formula  space group  system  theory  d(Zr–O) of the most stretched bond at shear strain γ = 0% [Å]  d(Zr–O) of the most stretched bond at shear strain γ = 1.4% [Å]  d(Zr–O) of the most stretched bond at shear strain γ = 2.4% [Å]  d(Zr–O) of the most stretched bond at shear strain γ = 3% [Å]  d(Zr–O) of the most stretched bond at shear strain γ = 3.5% [Å]  d(Zr–O) of the most stretched bond at shear strain γ = 3.9% [Å]
tetragonal zirconia  P4$_2$/nmc  tetragonal structure, in shear on (011) along [100], other stresses relaxed  r2SCAN meta-GGA  2.399  2.442  2.491  2.519  2.550  2.580